Simulation summary

wurtzite InAs (P63mc), B on As's site by r2SCAN, against HSE06's band edges -> defect's acceptor level, above the valence-band top 0.06 eV, defect's deepest level, from the nearer band edge 0.12 eV
fergusonite LuNbO<sub>4</sub> (C2/c), Ge<sub>Nb</sub> defect by r2SCAN, against HSE06's band edges -> defect's acceptor level, above the valence-band top 1.09 eV, defect's deepest level, from the nearer band edge 1.09 eV, peak of the defect's emission 2.79 eV, defect's classical barrier to capture 1.44 eV
ordered In<sub>0.875</sub>Al<sub>0.125</sub>As (F-43m), Ca<sub>In</sub> defect by a hydrogen-like model (on r2SCAN+rVV10's band mass) (remark: a hydrogen-like estimate) -> defect's acceptor level, above the valence-band top 0.04 eV, defect's deepest level, from the nearer band edge 0.04 eV
scheelite-type YVO<sub>4</sub>, Cu<sub>Y</sub> defect by r2SCAN, against HSE06's band edges -> defect's acceptor level, above the valence-band top 1.16 eV, defect's deepest level, from the nearer band edge 1.49 eV